We ran r2SCAN meta-GGA on SrNi2Ir [R3m] and found that its ε2 at 0.5 eV excluding the intraband (Drude) term is 59, its ε2 at 0.75 eV excluding the intraband (Drude) term is 44, its ε2 at 1 eV excluding the intraband (Drude) term is 38, its ε2 at 1.25 eV excluding the intraband (Drude) term is 38, its ε2 at 1.5 eV excluding the intraband (Drude) term is 33 and its ε2 at 2 eV excluding the intraband (Drude) term is 14.